DFT results

4H-SiC, C–P complex (C(Si)–P(Si)), 4H polytype, charge 0, spin 1/2, on the quasi-cubic site of Si and the quasi-cubic site of Si, about C1 symmetry, nucleus: C with 1 P at 1.71 Å and 2 Si at 1.82 to 1.83 Å, 2.64 Å from the atom with the most spin
functional: DD-PBE0 on HSE06 geometries
remark: this charge is never the stable one
isotropic ¹³C hyperfine coupling constant: 42.2 MHz
axial component b of the carbon-13 hyperfine tensor (A∥ = a + 2b): 3.57 MHz
local spin population from Voronoi analysis: 0.041 electrons

C (No. 227), Mo at a substitutional site, charge +1, spin 1/2, about C2v symmetry, nucleus: C with 4 C at 1.52 to 1.55 Å, 3.91 Å from the atom with the most spin, mean of 4 alike
functional: DD-PBE0 on HSE06 geometries
isotropic ¹³C hyperfine coupling constant: 2.25 MHz
axial component b of the carbon-13 hyperfine tensor (A∥ = a + 2b): 0.60 MHz
local spin population from Voronoi analysis: 0.003 electrons